Simulation summary

Crystal; Symmetry; Method; Average volume per atom [Å³/atom]
C3Hf5N3Zr; Cm; PBE; 12.2
ordered Mg0.875Zn0.125S; P3m1; MACE-MPA-0 (machine-learned potential); 22.8
Pb3Se4Sn; Pm-3m; MACE-MPA-0 (machine-learned potential); 29.6
InAl5N6; R3; PET-MAD-S 1.6+D3(BJ) (machine-learned potential); 11.1
HfO4Sr2; Pbam; PET-OMAD-S (machine-learned potential); 14.5
ScZnAlO4; R3m; PBEsol; 11.3
C6MoSi2Ti3; C2; r2SCAN; 12.1
ScTh; P4/mmm; PBEsol; 27.2